Simulation summary

At the HSE12 level, SnLiRbF₆(112̄0) in P312, #149 (film thickness 8.1 Å) shows a calculated band gap of 5.1 eV.

At the SCAN+rVV10 level, a Cuᵢ⁰ center in Sc₂Te₃ in P1̄, #2 (30-atom supercell, Te-rich conditions) (remark: doubtful: it includes the strain energy of another functional's geometry) shows a defect formation energy of 0.7 eV.

At the GAM level, a Zn_{Sn}⁰ center (9-fold site) in Sn₄ZnCo₂ in R3̄m, #166 (28-atom cell, μi = μi(pure element)) (remark: doubtful: it includes the strain energy of another functional's geometry) shows a defect formation energy of 0.7 eV.

According to SOGGA, BaHBr₂ in P2/m, #10 has a calculated widest gap near the Fermi level of 4.585 eV and a calculated gap between filled and empty levels of 4.585 eV.